Crystal, Case, Functional, Remark, Result
antiparallel bilayer of CdI2-type ZnCl2 midway between AbC AcB and AbC BaC stacking, "anion positions in capital letters, lowest atomic plane first", DFT-LDA, not checked against measurements, total energy relative to the AbC AcB stacking 8.45 meV per unit cell; d_int (distance between the layers' facing atomic planes) 3.079 Å
a bilayer of PtSSe (S-Pt-Se from the bottom) on PtSe2 in AbC BaC stacking, "sites lettered from the bottom, anions in capitals, strained to a common lattice", HSE06-D3(BJ) on r2SCAN+rVV10 geometries, "not checked against measurements; sensitive to the layer spacing, which this method didn't relax", total energy relative to the AbC AcB stacking -16.37 meV per unit cell
"two-layer SnSSe on SnSe₂ heterostructure in the AbC BaC stacking, with Se-Sn-S sequence from the bottom in the top layer", "sites labeled bottom to top, uppercase for anions and lowercase for cations, strained to the same lattice parameter", HSE06-D3(BJ) on r2SCAN+rVV10 geometries, "not checked against measurements; sensitive to the layer spacing, which this method didn't relax", total energy relative to the AbC AcB stacking 6.61 meV per unit cell
a bilayer of HfSSe (Se-Hf-S from the bottom) on HfSSe (S-Hf-Se from the bottom) in AbC CbA stacking, "sites lettered from the bottom, anions in capitals", r2SCAN+rVV10, not checked against measurements, total energy relative to the AbC AcB stacking 67.39 meV per unit cell; d_int (distance between the layers' facing atomic planes) 3.749 Å
ZrSSe (S-Zr-Se from the bottom) on HfSe₂ bilayer midway between AbC AcB and AbC BaC stacking, "sites labeled bottom to top, uppercase for anions and lowercase for cations, strained to the same lattice parameter", optB86b-vdW, not checked against measurements; sensitive to the choice of valence shells, total energy relative to the AbC AcB stacking 10.33 meV per unit cell; d_int (distance between the layers' facing atomic planes) 3.141 Å
monolayer MgCl₂ on monolayer PtSe₂ in antiparallel AbC BaC stacking, "sites labeled bottom to top, uppercase for anions and lowercase for cations, strained to the same lattice parameter", optB86b-vdW, not checked against measurements; sensitive to the choice of valence shells, total energy relative to the AbC AcB stacking -1.28 meV per unit cell; d_int (distance between the layers' facing atomic planes) 3.168 Å
"PtSe₂ monolayer capped by SnSSe (S-Sn-Se from the bottom), with the cap layer shifted 5/6 of the long in-plane cell diagonal from AbC CbA stacking", "sites lettered from the bottom, anions upper-case, strained to a shared lattice, AbC AcB at 1/3", r2SCAN+rVV10, not checked against measurements, total energy relative to the AbC AcB stacking 45.09 meV per unit cell; d_int (distance between the layers' facing atomic planes) 3.473 Å; ΔV (top vacuum − bottom vacuum) 324.5 mV
SnSSe (Se-Sn-S from the bottom) on HfSe₂ bilayer with the HfSe₂ layer on AbC and the SnSSe layer on CbA sites, "sites labeled bottom to top, uppercase for anions and lowercase for cations, strained to the same lattice parameter", optB86b-vdW, not checked against measurements; sensitive to the choice of valence shells, total energy relative to the AbC AcB stacking 79.05 meV per unit cell; d_int (distance between the layers' facing atomic planes) 3.659 Å
PtSSe (S-Pt-Se from the bottom) on SnS₂ bilayer midway between AbC AcB and AbC BaC stacking, "sites labeled bottom to top, uppercase for anions and lowercase for cations, strained to the same lattice parameter", DFT-LDA, not checked against measurements, total energy relative to the AbC AcB stacking 17.61 meV per unit cell; d_int (distance between the layers' facing atomic planes) 2.845 Å; ΔV (top vacuum − bottom vacuum) 571.7 mV
antiparallel bilayer of CdI2-type ZnBr2 on SnSe2 in AbC CbA stacking, "sites labeled bottom to top, uppercase for anions and lowercase for cations, strained to the same lattice parameter", rev-vdW-DF2, not checked against measurements; sensitive to the choice of valence shells, total energy relative to the AbC AcB stacking 65.17 meV per unit cell; d_int (distance between the layers' facing atomic planes) 3.826 Å
antiparallel bilayer of CdI2-type CaBr2 in AbC CbA stacking, "anion positions in capital letters, lowest atomic plane first", DFT-LDA, not checked against measurements, total energy relative to the AbC AcB stacking 52.44 meV per unit cell; d_int (distance between the layers' facing atomic planes) 3.716 Å
bilayer of BiTeBr (Te-Bi-Br from the bottom) midway between AbC AcB and AbC BaC stacking, "anion positions in capital letters, lowest atomic plane first", DFT-LDA, not checked against measurements, total energy relative to the AbC AcB stacking 18.55 meV per unit cell; d_int (distance between the layers' facing atomic planes) 3.067 Å; ΔV (top vacuum − bottom vacuum) -1342.7 mV